adatom–rest-atom Si(111)(2×2) dosed from the pristine state to 0.7 adsorbed HF per nm², surface area of 1.53 nm² per cell by r2SCAN+rVV10 (remark: a rebuilt layer, which a real surface needn't reach; this method missed its lab check on level shifts) -> E_vac(modified) − E_vac(unmodified), each relative to the potential deep in the slab 0.05 eV
initially bare a-Al₂O₃ with 9.9 HBr adsorbed per nm², surface area of 1.11 nm² per cell by rev-vdW-DF2//r2SCAN+rVV10 (remark: a rebuilt layer, which a real surface needn't reach; one patch of a glass that a learned potential made) -> E_vac(modified) − E_vac(unmodified), each relative to the potential deep in the slab 1.59 eV